rev-vdW-DF2 predicts that the reaction Ti(N(CH3)2)3(Cp)* → Ti(N(CH3)2)3* + (Cp)* on Si-terminated C49-TiSi2(021) (axes a < c < b) (remark: this method puts whole depositions too far uphill) has a reaction energy (each species adsorbed separately) of -0.65 eV.

r2SCAN+rVV10//rev-vdW-DF2 predicts that the reaction Si3H8* → SiH3SiH2* + SiH3* on Ni-terminated δ-Ni2Si(100) (axes b < a < c) precovered with 2.9 PF3 per nm² (1.05 nm² cell) (remark: not checked against measurements; the layer rearranges into a higher form than its reference, and a lower one may exist; an adsorbate has partly split; it may split as it lands) has a reaction energy (each species adsorbed separately) of -1.35 eV.

rev-vdW-DF2 gives the reaction TiCpCl* → Ti(Cp)* + Cl* on Si/Ti-terminated Ti5Si3(0001) (remark: this method puts whole depositions too far uphill; the program warned about an electronic state) a reaction energy (each species adsorbed separately) of -0.61 eV.

RPBE//rev-vdW-DF2 gives SiH2I2* → SiH2I* + I* on NiSi2(111), Si-terminated, 5.2 CH2CHCH2 nm⁻² precoverage (1.15 nm² cell) (remark: not checked against measurements; the surface itself rearranges; the layer has a lower arrangement that the search missed; the search may have missed a lower arrangement of the layer) a reaction energy (each species adsorbed separately) of 0.99 eV.

r2SCAN+rVV10 gives the reaction O-Si(NCO)3* + NH3 → O-Si(NCO)2(NH2)* + HNCO (co-reactant's ligand exchange; following O-H* + Si(NCO)4 → O-Si(NCO)3* + HNCO; the grafted Si is bonded to one O of the surface) on (101) surface of α-cristobalite SiO2 with 4.9 Q³ silanols per nm² (1.63 nm² cell) (remark: not checked against measurements; other bonds change too; the reference surface relaxed to a lower form) a reaction energy (from the separated reactants to the separated products) of 0.37 eV, a reaction energy (from the separated reactants to the adsorbed products, before desorption) of -0.31 eV and a desorption energy of the gaseous product of 0.68 eV.

RPBE//r2SCAN+rVV10 gives the reaction CH3* + H* → CH4(g) (recombinative desorption) at two bonded surface atoms (C-CH3 and C-H) on otherwise H-terminated diamond (110) surface (1.07 nm² cell) (remark: not checked against measurements) a reaction energy (to the separated products) of 1.11 eV, a reaction energy (to the adsorbed products, before desorption) of 1.18 eV and a desorption energy of the gaseous product of -0.07 eV.

r2SCAN+rVV10//rev-vdW-DF2 predicts that the reaction Al(EtCp)Cl* → Al(EtCp)* + Cl* on Al/Ru-terminated RuAl(110) (remark: this method puts whole depositions too far uphill; an adsorbate's ring lies on the surface, and has nearly left its metal; the slab's lower magnetic state isn't used) has a reaction energy (each species adsorbed separately) of 0.23 eV.

RPBE//rev-vdW-DF2 predicts that the reaction Ta(CH3C(CH2)(CH3)N)* → Ta* + CH3C(CH2)(CH3)N* on Si-terminated TaSi2(10-12) precovered with 15.7 Si per nm² (1.53 nm² cell) (remark: this method puts whole depositions too far uphill; the surface itself rearranges; the layer rearranges into a lower form than its reference; an adsorbed state may be short-lived; the layer has a lower arrangement that the search missed; the layer is metastable) has a reaction energy (each species adsorbed separately) of 0.47 eV.

r2SCAN+rVV10//rev-vdW-DF2 gives the surface reaction AlH2(N(CH3)3)(ads) → AlH2(ads) + N(CH3)3(ads) on Pt(111) (remark: this method puts whole depositions too far uphill; a pose with a barely broken bond is lower; a bond is so stretched that an adsorbate may be little more than its pieces) a reaction energy (each species adsorbed separately) of -3.65 eV.

optB88-vdW//rev-vdW-DF2 gives CH3CH2CH2* dissociation to CH3CH2CH* + H* at the (100) surface of rhodium (remark: not checked against measurements) a reaction energy (each species adsorbed separately) of -0.24 eV.

RPBE//rev-vdW-DF2 predicts that the reaction CoCl2* + H* → CoCl* + HCl* on Co/Si-terminated CoSi(100) precovered with 15.4 H per nm² (1.17 nm² cell) (remark: this method puts whole depositions too far uphill; the program warned about an electronic state) has a reaction energy (each species adsorbed separately) of 0.11 eV.

rev-vdW-DF2 predicts that TaI* → Ta* + I* bond scission on Al-terminated Al3Ta (110) pre-covered with 17.2 Al nm⁻² (1.4 nm² cell) (remark: this method puts whole depositions too far uphill; the surface itself rearranges; an adsorbed state may be short-lived) has a reaction energy (each species adsorbed separately) of 0.77 eV.

HSE06-D3(BJ)//r2SCAN+rVV10 predicts that the reaction I* + H* → HI(g) (recombinative desorption) at facing atoms of two dimer rows (Si-I and Ge-H) on otherwise clean Si(001)-2×1 (2.36 nm² cell) (remark: not checked against measurements; a state with two lone dangling bonds may have a lower, spin-polarized form) has a reaction energy (to the separated products) of 2.40 eV.

RPBE//r2SCAN+rVV10 predicts that the reaction H2(g) + Cl* → H* + HCl(g) (exchange with a surface group; the molecule's H atom bonds to the surface group's Cl atom, and the rest of the molecule stays on the surface) at a surface In atom on otherwise clean InP(111)A-2×2 (a neighbouring P bears H, 1.80 nm² cell) (remark: not checked against measurements) has a reaction energy (from the separated reactants to the separated products) of 1.15 eV.

rev-vdW-DF2 predicts that CH3CH2OH* → CH3CHOH* + H* on Ir(111) at an hfac precoverage of 1.9 nm⁻² (1.61 nm² cell, hfac: hexafluoroacetylacetonate) (remark: not checked against measurements) has a reaction energy (each species adsorbed separately) of 0.08 eV.

HSE06-D3(BJ)//r2SCAN+rVV10 gives the etch step *La + *OH + HF(g) → *La-F + H2O(g) (HF turning OH into H2O; once the site has reacted with 1 HF) on bare hexagonal La2O3(0001) (1.20 nm² cell) (remark: not checked against measurements; other bonds change too) a reaction energy (from the separated reactants to the separated products, at the best site found) of -0.77 eV.

r2SCAN on r2SCAN+rVV10 geometries gives the reaction B-O + H2S → B-SH + H-O of one molecule with one B-O bond in B- and P-doped silica glass with B:P:Si = 3:2:14 (simulated as Si28B6P4O75) (mean over 3 typical bonds) (remark: the same calculation in r2SCAN+rVV10 missed its lab check on reaction energies; the glass is a bond-switching model; at some sites the attacked bond doesn't fully break) a reaction energy (from the free gas and the empty glass, negative if favourable) of 1.21 eV.

RPBE//r2SCAN+rVV10 predicts that the reaction GeH3* → GeH2* + H* (decomposition of an adsorbed fragment; the group's H moves to a surface Ge atom that is three or more bonds from its site) at the two atoms of one dimer (Ge-GeH3 and Ge-H) on otherwise clean Ge(001)-2×1, strained by −1.5% in its plane (2.48 nm² cell) (remark: not checked against measurements) has a reaction energy of 0.73 eV and a reaction energy (to the product, at the best site found) of -0.19 eV.

rev-vdW-DF2 predicts that the reaction CH3C(O)CHC(CH2)O* → CH3CCHC(CH2)O* + O* on Ni/Si-terminated NiSi(010) (axes b < a < c) (remark: not checked against measurements) has a reaction energy (each species adsorbed separately) of -0.72 eV.

RPBE//r2SCAN+rVV10 gives the etch step (*N)2(*NH)Si(NH2) + HCl(g) → (*N)2(*NH)SiCl + NH3(g) (HCl replacing NH2) on amorphous Si3N4 functionalized with NH2 (4.3/nm²) and NH (4.3/nm²) (at the Si that starts bonded to N at 1.71, N at 1.71, N at 1.81 and N at 1.85 Å, whose 1.71 Å bond breaks, 1.16 nm² cell) (remark: not checked against measurements; its edge-sharing tetrahedra may be unusually reactive; one patch of a glass that a learned potential made; one site of one small amorphous model; the surface is metastable, as it has a lower form) a reaction energy (from the separated reactants to the separated products) of -0.34 eV, a reaction energy (from the separated reactants to the adsorbed products, before desorption) of -0.42 eV and a desorption energy of the gaseous product of 0.08 eV.

r2SCAN+rVV10//rev-vdW-DF2 gives the reaction CH3CH2OH* → CH3CH2O* + H* on Mo(110) precovered with 2.3 acac per nm² (1.75 nm² cell, acac: acetylacetonate) (remark: not checked against measurements; the layer has a lower arrangement that the search missed) a reaction energy (each species adsorbed separately) of -1.60 eV.

RPBE//rev-vdW-DF2 gives MoO2Br2* + H* -> MoO2Br* + HBr* on Mo/Si-terminated tetragonal MoSi2 (110) (remark: this method puts whole depositions too far uphill) a reaction energy (each species adsorbed separately) of 1.13 eV.

r2SCAN+rVV10 gives the reaction CH3* + H* → CH4(g) (recombinative desorption) at facing atoms of two dimer rows (Ge-CH3 and Sn-H) on hydrogen-passivated (2×1) reconstruction of the germanium (001) surface, outside the reaction site (2.56 nm² cell) (remark: not checked against measurements) a reaction energy (to the separated products) of 0.99 eV, a reaction energy (to the adsorbed products, before desorption) of 0.85 eV and a desorption energy of the gaseous product of 0.14 eV.

optB88-vdW//rev-vdW-DF2 predicts that SiFCH3(ads) → SiCH3(ads) + F(ads) on clean Si-terminated ZrSi2(021), axes c < a < b (remark: not checked against measurements) has a reaction energy (each species adsorbed separately) of -0.23 eV.

optB88-vdW//rev-vdW-DF2 gives the reaction Ta((CH3)3CN)(N(CH3)2)3(NH2)* → Ta((CH3)3CN)(N(CH3)2)3* + NH2* on N-terminated ε-TaN(10-11) (remark: this method puts whole depositions too far uphill) a reaction energy (each species adsorbed separately) of -1.22 eV.

optB88-vdW//rev-vdW-DF2 gives surface dissociation of adsorbed H2 to 2 adsorbed H atoms on the silicon-terminated (110) facet of Mo5Si3 (remark: not checked against measurements) a reaction energy (each species adsorbed separately) of -0.96 eV.

r2SCAN+rVV10 predicts that the ligand transfer F* + BCl3 → Cl* + BFCl2, which hands Cl to a top Sn atom (originally bonded to 6 F; already with 2 Cl in place of as many F) on SnF4(001) slab (1.65 nm² cell) (remark: not checked against measurements; the product has a lower form) has a reaction energy (from the separated reactants to the separated products) of 0.24 eV.

r2SCAN+rVV10//rev-vdW-DF2 gives the reaction C6H6* → cyclo[CCHCHCHCHCH]* + H* on Ru/Si-terminated CsCl-type RuSi(110) precovered with 14.4 Si per nm² (0.97 nm² cell) (remark: not checked against measurements; the surface itself rearranges) a reaction energy (each species adsorbed separately) of 0.01 eV.

r2SCAN on r2SCAN+rVV10 geometries predicts that the reaction Al-O + H2O → Al-OH + H-O of one molecule with one Al-O bond in non-crystalline LaAlO3 (at one 1.71 Å bond picked for a low transition state, with the attacked Al bonded to 4 O, and the leaving O to 1 Al and 2 La at angles of 128° and 130° to the bond) (remark: the same calculation in r2SCAN+rVV10 missed its lab check on reaction energies; a learned potential made the glass; other bonds change too; the search is unsure in glasses with a metal; the attacked bond doesn't fully break; includes a lasting rearrangement of the glass) has a reaction energy (from the free gas and the empty glass, negative if favourable) of -0.56 eV.

rev-vdW-DF2//r2SCAN+rVV10 predicts that the etch step *RuO2 + *Cl → RuO2Cl(g) (the Ru is an adatom, and takes Cl from the terrace) on Ru(10-10) with 1.1 Cl per nm² on its terrace (0.92 nm² cell) (remark: not checked against measurements; its electronic state is in doubt; r2SCAN+rVV10's magnetism here may be an artefact) has a reaction energy (to the adsorbed products, before desorption) of 0.47 eV.

rev-vdW-DF2 gives the reaction Al(CH3)3* + ZrF4* → Al(CH3)3F* + ZrF3* on Al-terminated D023-ZrAl3(110) (remark: this method puts whole depositions too far uphill) a reaction energy (each species adsorbed separately) of 0.99 eV.

rev-vdW-DF2 predicts that the reaction SiH2N(CH3)2* → SiHN(CH3)2* + H* on Co/Si-terminated CoSi2(110) (remark: not checked against measurements) has a reaction energy (each species adsorbed separately) of 0.04 eV.